First-principles data

## clean W(100) surface after uptake of 5.0 F atoms/nm², reaction 1/2 F2(g) → F(surface), periodic surface cell, 0.80 nm² in area
rev-vdW-DF2//r2SCAN+rVV10 results
remark: r2SCAN+rVV10 missed its lab check; r2SCAN+rVV10's magnetism here may be an artefact
mean ΔE_rxn from zero up to this coverage: -4.50 eV
mean differential reaction energy over the coverage step from 2.5 per nm² to this coverage: -4.50 eV

## gaseous SiH2FCl, name: chlorofluorosilane
G0W0@ωB97X-D3(BJ)//ωB97X-D3(BJ) results
ionization energy of occupied level 1, counted from the highest, degenerate levels grouped: 12.2 eV
ionization energy of occupied level 2, counted from the highest, degenerate levels grouped: 12.7 eV
ionization energy of occupied level 3, counted from the highest, degenerate levels grouped: 13.9 eV
ionization energy of occupied level 4, counted from the highest, degenerate levels grouped: 16.6 eV
ionization energy of occupied level 5, counted from the highest, degenerate levels grouped: 16.7 eV
ionization energy of occupied level 6, counted from the highest, degenerate levels grouped: 19.5 eV